| Compound | Space group | Case | Method | Remark | Result |
|---|---|---|---|---|---|
| Co2PtNi3 | C2/m | neutral Co vacancy (next to 6 Co and 6 Ni), 36-atom cell, from the pure elements | PBEsol | - | formation energy 1.61 eV |
| Ge2STe(100) slab | P2_1/m | 11.5 Å film | r²SCAN | doubtful: the cells may differ in a second way, such as a distortion that only some of them made, so their differences needn't come from the stated change | specific surface energy 0.01 J m⁻² |
| HgGeSe | P3m1 | - | OFR2 | - | density of states N(E) averaged over approximately EF ± 0.2 eV 0.223 states/eV per atom; average band velocity magnitude at EF 7.315 10⁵ m/s |
| Co7Fe(11-20) slab | P-6m2 | 6.1 Å film | HISS | - | work function 3.95 eV |